amorphous Si$_{52}$N$_{56}$H$_{16}$ (a model of Si-rich SiN:H at 13 at.% H concentration), reaction Si-Si + H2 → Si-H + H-Si of one molecule with one Si-Si bond, at one 2.43 Å bond picked as typical, with the attacked Si bonded to 1 H, 2 N and 1 Si, and the leaving Si to 3 N and 1 Si at angles of 91°, 98° and 145° to the bond, with the molecule beside it, before it reacts by r²SCAN+rVV10 (remark: the glass is a bond-switching model) → separation between the attacked Si and the departing Si 2.43 angstrom, Si···H separation of the attacked centre and the guest molecule's attacking atom 3.14 angstrom, distance between the molecule's attacking and transferred hydrogen atoms 0.75 angstrom, interatomic distance between the departing Si and the migrating H 3.79 angstrom